Calculated properties

amorphous HfO2 with 6.7 F per nm², C atom (bonded to 2 H, C and Zn, and to Hf of the surface) of intact adsorbed ZnEt2, coverage 0.84 per nm² | r²SCAN ΔSCF on r²SCAN+rVV10 geometries (remark: its lab check passed, but had no case like this; one small patch, and a learned potential made the glass; the surface is metastable, as it has a lower form; a bond of the surface opens) | core-level C 1s binding energy (from the vacuum level of the adsorbate-free surface, calibrated to one measured line): 289.49 eV
hydroxylated α-Al2O3(0001) surface with 15.3 bridging OH groups per nm², C atom (in a molecule with no bond to the surface; bonded to 2 H and 2 C; one of 2 alike) of intact adsorbed trimethyl(pyrrolidino)silane, adsorbed at a surface density of 0.73 × 10¹⁴ per cm² | PBEsol ΔSCF on r²SCAN+rVV10 geometries (remark: its lab check passed, but had no case like this) | core-level C 1s binding energy (from the vacuum level of the adsorbate-free surface, calibrated to one measured line): 289.53 eV
clean β-Si3N4(0001) slab, C atom (bonded to O and Mo; C-O 1.15 Å, C-Mo 1.98 Å; one of 3 alike) of intact adsorbed Mo(CO)6, adsorbed at a surface density of 0.67 × 10¹⁴ per cm² | PBEsol ΔSCF on r²SCAN+rVV10 geometries (remark: its lab check passed, but had no case like this; the surface is metastable, as it has a lower form; at best metastable, as a reacted form is lower) | core-level C 1s binding energy (from the vacuum level of the adsorbate-free surface, calibrated to one measured line): 292.41 eV